First-principles data

hybrid DFT (HSE06) run on N on O's site near the interface of amorphous Al2O3 on β-Ga2O3(-201), depth 3.3 Å in β-Ga2O3 (from interface 1) (remark: one site in one model; this method missed its lab check) finished: ε(+2/0) − E_VBM(β-Ga2O3) = 1.73 eV, ε(0/-1) − E_VBM(β-Ga2O3) = 2.77 eV
hybrid DFT (HSE06) run on V_O near the a-SiO2/β-Ga2O3(010) interface, 0.8 Å into the β-Ga2O3 from interface 1, at a site bonded to 2 Ga + 1 Si (remark: one site in one model; a metastable level; this method missed its lab check) finished: ε(+1/0) − E_VBM(β-Ga2O3) = 2.86 eV, transition level below conduction band of β-Ga2O3 (+1/0) = 1.33 eV, Fermi level above the amorphous SiO2 VBM at which charge states +1 and 0 have equal formation energy = 3.39 eV, Ec − E(+1/0), amorphous SiO2 = 4.08 eV